Compound  Case  Theory  Result
third intermediate in the aqueous cleavage of the Si-N bond of Si(NH2)3-NH2 (a cluster model of silicon nitride) by F⁻  3 further explicit waters, etchant at 1 mol/L, associative path; at this point: adduct  B3LYP-D4/C-PCM  d(Si–N) for the bond to the leaving group 2.001 angstrom; Si–F distance to the incoming group 1.732 angstrom; entering group–reaction centre–leaving group bond angle 179 °
second transition state in the aqueous cleavage of the Si-N bond of Si(OSiH3)3-NHSiH3 (a cluster model of silicon oxynitride) by OH⁻ with N(CH3)4⁺  3 further explicit waters, etchant at 1 mol/L, its parts already together, associative path; at this point: Si-N breaks and 2 H transfers  B3LYP-D4/C-PCM  d(Si–N) for the bond to the leaving group 1.939 angstrom; magnitude of the unstable-mode frequency 916 cm-1
saddle point (TS) located for the gas-phase silylation Zr(N(CH₃)₂)4 + Si₂H₆ → Zr(N(CH₃)₂)3(SiH₃) + SiH₃N(CH₃)₂  on the singlet potential energy surface  ωB97X-D3(BJ)  bond-forming Si···N distance 1.86 angstrom; Mayer's bond order for the nascent silicon-nitrogen bond 0.75
the third transition state in the aqueous cleavage of the Si-N bond of SiF3-N(CH3)2 (a cluster model of SiCN) by HF  3 further explicit waters, etchant at 1 mol/L, associative path; at this point: Si-O forms  B3LYP-D4/C-PCM  d(Si–N) for the bond to the leaving group 1.938 angstrom; magnitude of the unstable-mode frequency 91 cm-1; d(Si–O) of the forming bond 2.923 angstrom; angle between the incoming and leaving groups at the reaction center 71 °
second transition state in the aqueous cleavage of the Si-N bond of Si(NH₂)₃-NH₂ (a silicon nitride cluster model) by F⁻  6 further explicit waters, etchant at 1 mol/L, associative path; at this point: H transfer  B3LYP-D4/C-PCM  d(Si–N) for the bond to the leaving group 1.889 angstrom; magnitude of the unstable-mode frequency 774 cm-1
second transition state in the aqueous cleavage of the Si-N bond of SiF₃-NHSiF₃ (a silicon nitride cluster model) by F⁻  3 further explicit waters, etchant at 1 mol/L, associative path; at this point: Si-O forms  B3LYP-D4/C-PCM  d(Si–N) for the bond to the leaving group 1.759 angstrom; magnitude of the unstable-mode frequency 81 cm-1; d(Si–O) of the forming bond 2.764 angstrom; angle between the incoming and leaving groups at the reaction center 79 °
fourth intermediate in the aqueous cleavage of the Si-N bond of Si(NH2)(OH)2-NHSiH3 (a cluster model of silicon nitride) by HF with H3PO4  3 further explicit waters, etchant at 1 mol/L, its parts already together, associative path; at this point: adduct  B3LYP-D4/C-PCM  d(Si–N) for the bond to the leaving group 1.934 angstrom; Si–F distance to the incoming group 1.672 angstrom; entering group–reaction centre–leaving group bond angle 86 °
second intermediate in the aqueous cleavage of the Si-N bond of Si(NHSiH3)2(OH)-NHSiH3 (a cluster model of silicon nitride) by F⁻ with NH4⁺  3 further explicit waters, etchant at 1 mol/L, its parts already together, associative path; at this point: adduct  B3LYP-D4/C-PCM  d(Si–N) for the bond to the leaving group 2.022 angstrom; Si–F distance to the incoming group 1.737 angstrom; entering group–reaction centre–leaving group bond angle 179 °